Task: estimate the GFN1-xTB (tight binding) result for HgCu7 (Fm-3m, No. 225).
Answer: polycrystalline longitudinal sound velocity 2.803 km s⁻¹, S-wave velocity of the polycrystalline material 1.074 km s⁻¹ and elastic Debye temperature θD 148.9 K

Q: What does DFT (PBEsol) give for Na2LiFeH6 (P-3m1, No. 164) (parallel magnetic moments)?
A: The electronic density of states near the Fermi level (within about 0.4 eV) is 0.380 states/eV per atom, the spin polarization near the Fermi level is -99.04 % and the largest on-site spin moment is 1.085 Bohr magnetons.

Q: What does DFT (PBEsol) give for CsTmS2 (R-3m) (-1% biaxial strain in the (0001) plane)?
A: The largest on-site spin moment is 1.647 Bohr magnetons and the avg. in-plane stress (+ = tension) is -0.801 GPa.

Task: estimate the r2SCAN meta-GGA result for Ca2ZnS3 (P-3m1, No. 164).
Answer: elastic Debye temperature θD 284.1 K